Calculated properties

When Mg on Ga's site with added H near the interface of pseudomorphic Al0.25Ga0.75N on GaN(0001) (3.7 Å into the GaN from interface 1, the Ga face, (0001), of GaN against Al0.25Ga0.75N) is calculated with HSE06 (remark: one site in one model; not checked against measurements), the E$_{bind}$(H) referenced to H interstitial 5.3 Å deep in GaN, E$_{F}$ at valence-band maximum of GaN, positive for binding is 0.88 eV, the H trapping energy relative to the H interstitial 5.3 Å into GaN (positive = bound), E$_{F}$ at the gap center of GaN is 0.96 eV and the binding energy (positive if bound) relative to interstitial H 5.3 Å into the GaN, Fermi level at the CBM of GaN is 0.28 eV.